Ca10InHg5 (space group Cmme), far pair by HSE (remark: doubtful: it includes the strain energy of another functional's geometry) → E_int of the pair (< 0 for attraction) -0.022 eV
monoclinic Mg3Zn18S9P2Te10 (space group Cm), dopants on nearby sites by optPBE-vdW (remark: doubtful: it includes the strain energy of another functional's geometry) → E_int of the pair (< 0 for attraction) 0.126 eV
rhombohedral Nb2Sb12Te21 (space group R-3), well-separated dopants by PET-OMat-S (machine-learned potential) (remark: doubtful: it includes the strain energy of another functional's geometry) → E_int of the pair (< 0 for attraction) 0.154 eV
monoclinic In8MgSe7 (space group Cm), pair in the middle configuration by r²SCAN+SOC (remark: doubtful: it includes the strain energy of another functional's geometry) → E_int of the pair (< 0 for attraction) -0.559 eV
triclinic Y9ZrIn6 (space group P1), pair in the middle configuration by HSE (remark: doubtful: it includes the strain energy of another functional's geometry) → E_int of the pair (< 0 for attraction) 0.578 eV
monoclinic Cd2Al7GeAs8S2 (space group Cm), well-separated dopants by r²SCAN (remark: doubtful: the reference from which the result counts may be unsound) → E_int of the pair (< 0 for attraction) -0.016 eV
triclinic Ga7HgP4As4 (space group P1), pair in the middle configuration by MS1 (remark: doubtful: it includes the strain energy of another functional's geometry) → E_int of the pair (< 0 for attraction) -0.216 eV
orthorhombic Nb4TaIr11 (space group Amm2), dopants on nearby sites by PET-OMat-S (machine-learned potential) → E_int of the pair (< 0 for attraction) 0.241 eV